First-principles data

Within GGA-PBEsol, AlHf6N4 (R-3m) is found to have a mass per unit volume of 12.54 g cm⁻³, an energy relative to competing phases of 50 meV/atom and a D(E$_{F}$) of 0.31 per eV per atom.
Within GGA-PBEsol, Ta$_{4}$CN$_{3}$ (P$\bar{3}$m1) is found to have a mass per unit volume of 15.16 g cm⁻³, an energy relative to competing phases of 43 meV/atom and a D(E$_{F}$) of 0.30 per eV per atom.